WC run on ZrPd2Au (space group I4/mmm) finished: density of states within about 0.2 eV of the Fermi level = 0.335 states/eV per atom, mean Fermi velocity = 5.792 10⁵ m/s